[r²SCAN + spin-orbit coupling] monoclinic TiNa2OS2 (P21/c, #14), n-type carriers (remark: The electrons are so heavy that they may hop rather than move in bands, which the calculation assumes): Seebeck coefficient at 600 K (doping 1e+18 per cm³) = -825 μV/K, Seebeck coefficient at 600 K (doping 1e+19 per cm³) = -626 μV/K, Seebeck coefficient at 600 K (doping 1e+20 per cm³) = -428 μV/K, Seebeck coefficient at 600 K (doping 1e+21 per cm³) = -229 μV/K
[r²SCAN + spin-orbit coupling] Hg2Ge2AsP3 (C2), electrons (remark: The undoped crystal's own electrons and holes change the coefficient by 10 μV/K or more up to 10¹⁸ per cm³ at 600 K and up to 10¹⁸ at 900 K, and the second set's often at heavier doping and lower temperature too. Those values hang on the gap, and on giving electrons and holes the same relaxation time. r2SCAN usually makes a gap too narrow. HSE06 gives these bands a gap of 0.49 eV): highest power factor over relaxation time (300 K) = 0.51 ×10¹⁰ W/(m K² s), highest power factor over relaxation time (600 K) = 1.7 ×10¹⁰ W/(m K² s), highest power factor over relaxation time (900 K) = 5.7 ×10¹⁰ W/(m K² s)
[r²SCAN+U] tetragonal chromium zirconium tantalum oxide CrZrTaO6 (P42nm, #102), at 300 K: frequency below which heat is carried (50%) = 76 cm-1, frequency below which heat is carried (90%) = 203 cm-1
[r²SCAN + spin-orbit coupling] Ag2HgSiTeSe3 (Cm) (remark: The undoped crystal's own electrons and holes change the coefficient by 10 μV/K or more up to 10¹⁹ per cm³ at 600 K and up to 10²⁰ at 900 K, and the second set's often at heavier doping and lower temperature too. Those values, of which some even have their sign reversed, hang on the gap, and on giving electrons and holes the same relaxation time. r2SCAN usually makes a gap too narrow. HSE06 gives these bands a gap of 0.81 eV): undoped Seebeck coefficient (third, 300 K) = -475 μV/K, undoped Seebeck coefficient (third, 600 K) = -263 μV/K, undoped Seebeck coefficient (third, 900 K) = -179 μV/K
[DFT (r2SCAN)] orthorhombic lithium neodymium titanium oxide LiNdTi2O6 (Pmc21, #26): vibrational free energy (50 K) = 68 meV/atom, vibrational free energy (100 K) = 67 meV/atom, vibrational free energy (200 K) = 59 meV/atom, vibrational free energy (298 K) = 45 meV/atom, vibrational free energy (600 K) = -36 meV/atom, vibrational free energy (1000 K) = -198 meV/atom
[r²SCAN+rVV10 and r²SCAN] orthorhombic rubidium gold selenide RbAuSe (Cmcm, #63): electron Frohlich coupling = 1.72, electron polaron binding = 22 meV, electron polaron mass = 0.51 m_e, hole Frohlich coupling = 2.55, hole polaron binding = 34 meV, hole polaron mass = 1.4 m_e
[DFT (r2SCAN)] cubic ZrOSe (P213, #198): largest Pockels coefficient = 3.55 pm/V, largest n3r = 83.5 pm/V, largest n3r over the permittivity along the field = 4.46 pm/V, refractive index = 2.865
[PBEsol + spin-orbit coupling] Sc2Ir5P2 (P4/mmm): resistivity at 300 K (a) = 26 μΩ cm, resistivity at 300 K (c) = 38 μΩ cm
[r²SCAN + spin-orbit coupling] monoclinic ordered Mg0.5Cd0.5S (Cm, #8), n-type carriers: Seebeck coefficient at 300 K (doping 1e+18 per cm³) = -311 μV/K, Seebeck coefficient at 300 K (doping 1e+19 per cm³) = -134 μV/K, Seebeck coefficient at 300 K (doping 1e+20 per cm³) = -36 μV/K
[DFT (r2SCAN)] trigonal EuLi2SiO4 (P3121, #152), at 300 K: lattice thermal conductivity within one 100 nm grain (a) = 2.5 W/(m K), lattice thermal conductivity within one 100 nm grain (b) = 2.5 W/(m K), lattice thermal conductivity within one 100 nm grain (c) = 2.3 W/(m K)
[DFT (r2SCAN)] monoclinic SiP2O7 (silicon pyrophosphate) (P21/c, #14): electronic permittivity = 2.91, ionic permittivity = 5.16, refractive index = 1.71, birefringence = 0.018, reflectance below the gap = 0.068, electronic polarisability = 8.74 Å³ per formula unit
[DFT (r2SCAN)] tetragonal Zn2OS (I-42d, #122): highest phonon frequency = 508 cm-1, highest longitudinal phonon frequency at gamma = 508 cm-1, mean phonon frequency = 261 cm-1, Debye temperature of the mean phonon frequency = 500 K, widest phonon gap = 74 cm-1, zero point energy = 48.5 meV/atom
[DFT (r2SCAN)] orthorhombic barium gold tin selenide BaAu2SnSe4 (I222, #23): refractive indices for light polarised (along a) = 2.941, refractive indices for light polarised (along b) = 2.720, refractive indices for light polarised (along c) = 2.507
[HSE06 + spin-orbit coupling] orthorhombic zirconium platinum silicide ZrPtSi (Pnma, #62), n-type carriers: Seebeck coefficient at 900 K (doping 1e+18 per cm³) = -21 μV/K, Seebeck coefficient at 900 K (doping 1e+19 per cm³) = -22 μV/K, Seebeck coefficient at 900 K (doping 1e+20 per cm³) = -32 μV/K, Seebeck coefficient at 900 K (doping 1e+21 per cm³) = -60 μV/K
[HSE06 + spin-orbit coupling] orthorhombic barium magnesium phosphide Ba2MgP2 (Cmc21, #36), holes: Seebeck coefficient at 600 K (doping 1e+18 per cm³) = 598 μV/K, Seebeck coefficient at 600 K (doping 1e+19 per cm³) = 402 μV/K, Seebeck coefficient at 600 K (doping 1e+20 per cm³) = 224 μV/K, Seebeck coefficient at 600 K (doping 1e+21 per cm³) = 101 μV/K
[r²SCAN + spin-orbit coupling] monoclinic barium calcium tin selenide Ba2CaSnSe4 (P2/m, #10): undoped Seebeck coefficient (900 K) = -496 μV/K
[HSE06 + spin-orbit coupling] beta-SrCN2 (R-3m), holes: Seebeck coefficient at 900 K (doping 1e+18 per cm³) = 768 μV/K, Seebeck coefficient at 900 K (doping 1e+19 per cm³) = 570 μV/K, Seebeck coefficient at 900 K (doping 1e+20 per cm³) = 373 μV/K, Seebeck coefficient at 900 K (doping 1e+21 per cm³) = 193 μV/K
[r²SCAN+U and HSE06] orthorhombic TiSmO3: electronic permittivity = 4.92, ionic permittivity = 13.9, refractive index = 2.22, birefringence = 0.055, reflectance below the gap = 0.143, electronic polarisability = 8.15 Å³ per formula unit
[DFT (r2SCAN)] trigonal bismuth aluminum rhodium oxide BiAlRhO6 (P-31c, #163), at 600 K: lattice thermal conductivity = 5.4 W/(m K), isotopically pure lattice thermal conductivity = 5.4 W/(m K), lattice thermal conductivity in 100 nm grains = 4.0 W/(m K), lattice thermal diffusivity = 1.6 mm²/s, isochoric heat capacity = 3.47 MJ/(m³ K), heat capacity weighted anharmonic linewidth percent of frequency = 2.5
[DFT (r2SCAN)] SrPdSi3 (I4mm): resistivity at 300 K (a) = 18 μΩ cm, resistivity at 300 K (c) = 37 μΩ cm
[DFT (r2SCAN)] monoclinic Nd3Si2O8Cl (C2/c, #15): mean on site force constant (Nd) = 195 N/m, mean on site force constant (Si) = 765 N/m, mean on site force constant (O) = 275 N/m, mean on site force constant (Cl) = 73 N/m
[DFT (r2SCAN)] tetragonal YPt2B2C (yttrium platinum borocarbide) (I4/mmm, #139): highest mode slope = 6.8 cm-1/GPa, highest mode Gruneisen parameter = 1.08, least Gruneisen parameter of modes from 50 cm-1 = 0.81, bulk modulus = 217 GPa
[r²SCAN + spin-orbit coupling] tetragonal zirconium ruthenium palladium antimonide Zr2RuPdSb2 (I-42d, #122) (remark: The undoped crystal's own electrons and holes change the coefficient by 10 μV/K or more up to 10¹⁹ per cm³ at 900 K, and the second set's often at heavier doping and lower temperature too. Those values hang on the gap, and on giving electrons and holes the same relaxation time. HSE06 gives these bands a gap of 1.14 eV): undoped Seebeck coefficient with scattering by density of states (600 K) = -322 μV/K, undoped Seebeck coefficient with scattering by density of states (900 K) = -338 μV/K
[r²SCAN + spin-orbit coupling] orthorhombic Ag5AsO4F2 (Amm2, #38) (remark: The undoped crystal's own electrons and holes change the coefficient by 10 μV/K or more up to 10²⁰ per cm³ at 300 K, up to 10²⁰ at 600 K and up to 10²¹ at 900 K, and the second set's often at heavier doping and lower temperature too. Those values, of which some even have their sign reversed, hang on the gap, and on giving electrons and holes the same relaxation time. r2SCAN usually makes a gap too narrow. HSE06 gives these bands a gap of 1.15 eV): undoped Seebeck coefficient (c, 300 K) = -88 μV/K, undoped Seebeck coefficient (c, 600 K) = -78 μV/K, undoped Seebeck coefficient (c, 900 K) = -83 μV/K